[PBE] NaCu2Ge in R-3m: heat of formation = 0.0 eV per atom
[PBE] YCd2 in I4/mmm: heat of formation = -0.3 eV per atom
[LDA] Sc2Os6C in Fm-3m: net spin moment = 0.0 μB per atom
[r2SCAN] BeGeN2 in Pna2_1: highest hole effective mass in any crystal direction = 1.87 m_e, vertical energy spacing from the valence band edge to the next band below = 0.06 eV, smallest splitting between the lowest and next conduction bands near the conduction band minimum = 1.36 eV, smallest separation ΔE_min to the next band for near-edge hole states = 0.00 eV
[HSE06] HfSnO4 in Cmmm: calculated electronic band gap = 4.2 eV
[HSE06] La2GeMoO8 in I-4: calculated electronic band gap = 3.9 eV
[r2SCAN+rVV10] Li5Ni3N3 in P-62m: volumetric mass density = 3.40 g cm⁻³, decomposition energy (negative if stable) = -35 meV atom⁻¹, atomization energy per atom = 3.79 eV per atom, DOS at the Fermi level = 0.30 per eV per atom
[a learned potential, quasi-harmonic to first order, on a structure that the potential relaxed and DFT didn't] Ca3Au2Zn4Ga5 in Immm: average linear thermal expansion coefficient at 300 K (machine-learning potential) = 23.3 10⁻⁶/K, average Grüneisen parameter at 300 K from a machine-learning potential = 2.02, MLIP-predicted isochoric thermal pressure coefficient at 300 K = 4.23 MPa/K, αa(300 K) from a machine-learned interatomic potential = 23.2 10⁻⁶/K, coefficient of thermal expansion in the b direction at 300 K calculated with a machine learning interatomic potential = 29.1 10⁻⁶/K, linear thermal expansion coefficient αc at 300 K calculated with a machine learning interatomic potential = 17.6 10⁻⁶/K
[r2SCAN+rVV10] LiBeSnF5 in C2/m: net spin moment = 0.0 μB per atom
[r2SCAN+rVV10] CdIn2Se4 (cadmium indium selenide) in P2/m: volumetric mass density = 6.27 g cm⁻³, decomposition energy (negative if stable) = 80 meV atom⁻¹, atomization energy per atom = 3.12 eV per atom, DOS at the Fermi level = 0.26 per eV per atom [experiment: CdIn2Se4 (P-42m): density 5.54 g/cm³ (direct experimental density, not x-ray)]
[r2SCAN] Rb2Al2O(BO3)2 in P312: heat of formation = -2.8 eV per atom
[r2SCAN+rVV10] Ba2CrS2Br2 in I4/mmm: largest local moment = 3.32 μ_B, volume magnetization μ0M = 0.00 T, energy of the lowest non-ferromagnetic order relative to the ferromagnetic state = -110 meV per magnetic atom
[r2SCAN+rVV10] NeIn in P-3m1: net spin moment = 0.0 μB per atom
[HSE06] LaBi3O4S2 in Amm2: calculated electronic band gap = 2.7 eV
[r2SCAN] Ba3SiS in Pm-3m: heat of formation = -0.9 eV per atom
[r2SCAN+rVV10] Na2Tl2SiSe4 in C2/c: cell volume per atom = 27 Å3/atom